According to r²SCAN, YSc2ZrAs4 in P2/m has a worst-axis resistivity scaling figure of merit ρ_0 × λ of 24.1 ×10⁻¹⁶ Ω m².